According to TPSSh, RaSrPd$_2$O$_6$ (space group P3m1) (remark: doubtful: it includes the strain energy of another functional's geometry) has a mixing energy relative to RaPdO$_3$ and SrPdO$_3$ in the P63mc structure of 13.27 meV atom⁻¹.